Formula & Functional & Shortest distance across [Å] & Interface dipole [eV] \\
\hline
P63/mmc Ti2InN(0001) on R-3m RbLaSe2(0001) & r2SCAN+rVV10 & 3.73 & 2.42 \\
CaTiO$_{3}$(100) with a Ti(0001) overlayer & r2SCAN+rVV10 & 1.97 & 0.807 \\
SnO(001) with an YPd$_{3}$(100) overlayer & r2SCAN+rVV10 & 2.53 & 0.695 \\
BeS(110) with a HfH$_{2}$(101) overlayer & r2SCAN+rVV10 & 1.40 & -0.706 \\
P42/mnm MoO2(100) on F-43m ZnS(110) & r2SCAN+rVV10 & 2.99 & 0.0344 \\
BaTe(100) with a Ni(100) overlayer & r2SCAN+rVV10 & 2.70 & 2.26 \\
SrO(100) with a ThNi$_{2}$(10$\bar{1}$1) overlayer & r2SCAN+rVV10 & 1.92 & 2.41 \\
Pm-3m YZn(100) on F-43m ZnS(110), fit 2 & r2SCAN+rVV10 & 2.66 & -1.12 \\